Calculated properties

At the PBEsol ΔSCF on r2SCAN geometries level, a Zr atom (bonded to 7 O at 1.99 to 2.79 Å; bonded to the added O; 3.6 Å into the amorphous ZrO2 from the electrode's outer plane) at interstitial O (1.7 Å into the amorphous ZrO2 from the electrode's outer plane) in a stack of amorphous ZrO$_2$ capacitor with TiN(001) electrodes and 5.2 excess O atoms per nm² (remark: atoms' shifts narrowly missed their lab check; one small model of the interface; includes a wider rearrangement of the stack; atoms move off their sites; the shift's zero is unsure by a few tenths of an eV) shows a Zr 3d XPS chemical shift from the mean binding energy 3–5.5 Å from the metal electrode in defect-free amorphous ZrO$_2$ of -0.51 eV, an initial-state contribution to the Zr 3d core-level shift relative to the average line 3 to 5.5 Å from the metal in defect-free amorphous ZrO$_2$ of -0.65 eV and a final-state contribution to the Zr 3d core-level shift relative to the average line 3 to 5.5 Å from the metal in defect-free amorphous ZrO$_2$ of 0.14 eV. According to HSE06 on r2SCAN+rVV10 geometries, a bilayer of α-In2Se3-type Ga2S3 (fourfold side up) on α-In2Se3-type Ga2S3 (fourfold side down) in AbBcA CaBbC stacking (sites labeled bottom to top, uppercase for anions and lowercase for cations) (remark: not checked against measurements) has a valence band edge position E$_V$ relative to E$_{vac}$ above the slab (at 0.31 of the path from Γ to M) of -5.818 eV, a share of the VBM partial charge density in layer 1 from the bottom of 50 %, a share of the VBM partial charge density in layer 2 from the bottom of 50 %, a conduction band edge at M with respect to the vacuum level above the slab of -3.220 eV, a proportion of the conduction-band-edge state localised in layer 1 from the bottom of 50 % and a proportion of the conduction-band-edge state localised in layer 2 from the bottom of 50 %. According to PW6B95-D3(BJ)//ωB97X-D3(BJ), the gas-phase reaction WF6 + B(OH)(OSiH3)2 → W(OB(OSiH3)2)F5 + HF (second reactant: a molecular model of boron's hydroxyl; surface modeled: silica) (remark: not checked against measurements) has a ΔH of reaction at 298 K of 4.4 kJ mol⁻¹. According to detailed balance with unit sticking on r2SCAN+rVV10//rev-vdW-DF2, MoH2Cp2 adsorbed on Si-terminated Mo5Si3(110) (remark: the same calculation in rev-vdW-DF2 missed its lab check on binding energies) has a log10 k$_{des}$ (s⁻¹) at 200 °C of 0.3, a log10 k$_{des}$ (s⁻¹) at 300 °C of 3.3 and a log10 k$_{des}$ (s⁻¹) at 400 °C of 5.4.